First-principles data

Calculations on rutile-type TiO₂ with 1 Y and 1 P substituted on the Ti sublattice per 8-formula-unit cell (lowest-energy configuration found, zero stress, space group P1) with r2SCAN+rVV10 (remark: not checked against measurements) yield a mean bond length of Y of 2.227 Å, a shortest bond of Y of 2.173 Å, an effective coordination number of Y of 5.9, a largest displacement of Y from its ideal site of 0.37 Å, a mean bond length of Ti of 1.918 Å and a shortest bond of Ti of 1.765 Å.
Calculations on YAlO₃ with the ilmenite structure (fully optimized at 0 GPa, R3̄ space group) with r2SCAN+rVV10 (remark: not checked against measurements; the ilmenite-type cell's phonons weren't tested) yield a mean bond length of Y of 2.247 Å, an effective coordination number of Y of 5.5, a mean bond length of Al of 1.940 Å and an effective coordination number of Al of 5.9.
With r2SCAN+rVV10, we obtain for a perovskite BaTiO₃ supercell of 8 formula units with 1 Ti replaced by Y and another 1 by Nb (most stable of the configurations tested, unstressed, monoclinic Cm) (remark: not checked against measurements) a mean bond length of Y of 2.196 Å, a shortest bond of Y of 2.186 Å, an effective coordination number of Y of 6, a largest displacement of Y from its ideal site of 0.06 Å and a largest displacement of O from its ideal site of 0.19 Å.